Calculated properties

DFT-r2SCAN predicts that Mg7Be16N15 (P-31m) has a ΔH_f of -1.15 eV/atom.
DFT-HSE06 predicts that PbZnH6F12 (No. 148) has a theoretical fundamental gap including spin–orbit effects of 5.76 eV.